First-principles data

We ran PBE0-D3(BJ)//ωB97X-D3(BJ) on the gas-phase dissociation ZnEt(OiPr) → Zn(OiPr) + C2H5 (remark: not checked against measurements) and found that its bond dissociation energy D_0 is 2.82 eV.